When the reaction O-H* + Si3H8 → O-SiH(SiH3)2* + H2 on methylated amorphous SiO2 (a model of SiOCH), with 2.8 Si-CH3 and 1.4 OH per nm² (1.45 nm² cell, gas at 10 Pa) is calculated with transition-state theory on HSE06-D3(BJ)//r2SCAN+rVV10 (remark: r2SCAN+rVV10 missed its lab check on sticking probabilities; one patch of a glass that a learned potential made; the slab may have a lower form), the Arrhenius activation energy of the reaction from the adsorbed state at 250 °C is 1.53 eV, the log10(k/s⁻¹) from the adsorbed state at 250 °C is -2.8, the lg(k_rev/s⁻¹), T = 250 °C is -9.6 and the log10 of the reaction probability per surface collision at 250 °C is -14.1.
We ran transition-state theory on r2SCAN+rVV10 on the reaction MoO2Br2 → MoO2Br2* (in which the surface's Si-N bond parts) at a full inhibitor layer of acetic acid (bound by AcOH + NH2* → C2H3O2* + NH3; 4.3 per nm²) on amorphous Si3N4 with 4.3 NH2 and 4.3 NH per nm² (1.16 nm² cell, gas at 10 Pa) (remark: not checked against measurements; its edge-sharing tetrahedra may be unusually reactive; one patch of a glass that a learned potential made; the slab has a lower form; with estimated vibrations) and found that its Arrhenius activation energy of the reaction from the adsorbed state at 400 °C is 1.04 eV, its base-10 logarithm of the Arrhenius A factor for reaction from the adsorbed precursor state in s⁻¹ at 400 °C is 12.5, its log10(k/s⁻¹) from the adsorbed state at 400 °C is 4.7, its lg(k_rev/s⁻¹), T = 400 °C is 3.6 and its lg(rf / s⁻¹) per site, reverse reaction excluded, T = 400 °C is -1.5.
We ran transition-state theory on rev-vdW-DF2//r2SCAN+rVV10 on the reaction [C6H6N]* + HfCl4 → Cl* + [C6H6N]HfCl3 at a full inhibitor layer of aniline (bound by aniline + OH* → C6H6N* + H2O; 4.5 per nm²) on amorphous Al2O3 with 7.2 OH per nm² (1.11 nm² cell, gas at 10 Pa) (remark: not checked against measurements; from a constrained structure, not a true saddle; one patch of a glass that a learned potential made; the constraint may raise the top; the slab has a lower form; the true top may be higher; with estimated vibrations) and found that its Arrhenius activation energy of the reaction from the adsorbed state at 250 °C is 2.34 eV, its log10(k/s⁻¹) from the adsorbed state at 250 °C is -10.0 and its log10 of the reaction probability per surface collision at 250 °C is -24.7.
We ran transition-state theory on rev-vdW-DF2//r2SCAN+rVV10 on the reaction Ru(tmm)(CO)3 → Ru(tmm)(CO)2* + CO* (Ru(tmm)(CO)3 = tricarbonyl(trimethylenemethane)ruthenium) at a full inhibitor layer of pivalic acid (bound by tBuCOOH → C5H9O2* + ½ H2; 3.9 per nm²), less one molecule per cell, on bare TiN(100) (1.78 nm² cell, gas at 10 Pa) (remark: not checked against measurements; from a constrained structure, not a true saddle; with estimated vibrations) and found that its Arrhenius activation energy of the reaction from the adsorbed state at 250 °C is 2.59 eV, its log10(k/s⁻¹) from the adsorbed state at 250 °C is -13.6, its lg(k_rev/s⁻¹), T = 250 °C is 9.4 and its lg(rf / s⁻¹) per site, reverse reaction excluded, T = 250 °C is -25.0.
When the reaction C6H6 → C6H5* + H* (by C-H scission) on bare Cu(111) (0.88 nm² cell, gas at 10 Pa) is calculated with transition-state theory on r2SCAN+rVV10 (remark: this method missed its lab check on sticking probabilities), the Arrhenius activation energy of the reaction from the adsorbed state at 250 °C is 1.40 eV, the base-10 logarithm of the Arrhenius A factor for reaction from the adsorbed precursor state in s⁻¹ at 250 °C is 12.6, the log10(k/s⁻¹) from the adsorbed state at 250 °C is -0.9, the lg(k_rev/s⁻¹), T = 250 °C is 6.3 and the log10 of the reaction probability per surface collision at 250 °C is -9.0.
We ran transition-state theory on HSE06-D3(BJ)//r2SCAN+rVV10 on the reaction O-H* + Hf(NEtMe)4 → O-Hf(NEtMe)3* + HNEtMe (Hf(NEtMe)4 = tetrakis(ethylmethylamido)hafnium) at a full inhibitor layer of trimethoxy(propyl)silane (bound by Si(nPr)(OMe)3 + H* → SiC5H13O2* + CH4O; 2.5 per nm²), less one molecule per cell, on a-HfO2 (6.7 OH/nm²) (1.19 nm² supercell, gas pressure 10 Pa) (remark: not checked against measurements; crowded by its periodic images; one patch of a glass that a learned potential made; with estimated vibrations) and found that its Arrhenius activation energy of the reaction from the adsorbed state at 250 °C is 1.37 eV and its log10(k/s⁻¹) from the adsorbed state at 250 °C is -3.1.
When the reaction [C5H7O2]* + Ru(tmm)(CO)3 → [C5H7O2]Ru(tmm)(CO)2* + CO (Ru(tmm)(CO)3 = tricarbonyl(trimethylenemethane)ruthenium) at a full inhibitor layer of acetylacetone (enol) (bound by Hacac → C5H7O2* + ½ H2; 2.7 per nm²) on clean W(110) (1.48 nm² supercell, gas pressure 10 Pa) is calculated with transition-state theory on rev-vdW-DF2//r2SCAN+rVV10 (remark: not checked against measurements; a higher saddle may lie on the way; from a constrained structure, not a true saddle; the top may be a constrained point on the way into the layer; with estimated vibrations), the Arrhenius activation energy of the reaction from the adsorbed state at 250 °C is 2.56 eV, the log10(k/s⁻¹) from the adsorbed state at 250 °C is -14.8, the lg(k_rev/s⁻¹), T = 250 °C is -2.0 and the log10 of the reaction probability per surface collision at 250 °C is -29.6.
We ran transition-state theory on rev-vdW-DF2//r2SCAN+rVV10 on the reaction MoCl5 → MoCl4* + Cl* at a full inhibitor layer of 3-hexyne (bound by hexyne → C6H9* + ½ H2; 3.0 per nm²), less one molecule per cell, on bare Pt(111) (1.67 nm² cell, gas at 10 Pa) (remark: not checked against measurements; an unconfirmed saddle; with estimated vibrations) and found that its Arrhenius activation energy of the reaction from the adsorbed state at 400 °C is 0.75 eV, its log10(k/s⁻¹) from the adsorbed state at 400 °C is 7.6, its lg(k_rev/s⁻¹), T = 400 °C is 10.0 and its lg(rf / s⁻¹) per site, reverse reaction excluded, T = 400 °C is 3.9.
We ran transition-state theory on r2SCAN+rVV10 on the reaction Hf(OtBu)4 → C16H35HfO4* + H* (by C-H scission; Hf(OtBu)4 = tetrakis(tert-butoxo)hafnium) at a full inhibitor layer of trimethoxy(propyl)silane (bound by Si(nPr)(OMe)3 → SiC6H15O3* + ½ H2; 1.9 per nm²) on clean Ru(0001) (1.57 nm² supercell, gas pressure 10 Pa) (remark: not checked against measurements; an unconfirmed saddle; the inhibitors move aside, over an unknown barrier; with estimated vibrations) and found that its Arrhenius activation energy of the reaction from the adsorbed state at 250 °C is 1.18 eV, its base-10 logarithm of the Arrhenius A factor for reaction from the adsorbed precursor state in s⁻¹ at 250 °C is 11.4, its log10(k/s⁻¹) from the adsorbed state at 250 °C is 0.0, its lg(k_rev/s⁻¹), T = 250 °C is 5.8 and its log10 of the reaction probability per surface collision at 250 °C is -12.2.
We ran transition-state theory on ωB97M-V//r2SCAN+rVV10 on the reaction O-H* + Ru(tmm)(CO)3 → O-Ru(CO)3(tmm·H)* (Ru(tmm)(CO)3 = tricarbonyl(trimethylenemethane)ruthenium) at a full inhibitor layer of ethanol (bound by EtOH + OH* → C2H5O* + H2O; 4.7 per nm²), less one molecule per cell, on a-Ta2O5 (4.7 OH/nm²) (1.27 nm² supercell, gas pressure 10 Pa) (remark: not checked against measurements; one patch of a glass that a learned potential made; the slab has a lower form; with estimated vibrations) and found that its Arrhenius activation energy of the reaction from the adsorbed state at 250 °C is 1.15 eV, its log10(k/s⁻¹) from the adsorbed state at 250 °C is 1.1, its lg(k_rev/s⁻¹), T = 250 °C is 0.2 and its lg(rf / s⁻¹) per site, reverse reaction excluded, T = 250 °C is -6.4.